LDA run on Pt5Cu4 (space group I4/mmm), (100) surface, 16.1 Å film finished: work function = 5.17 eV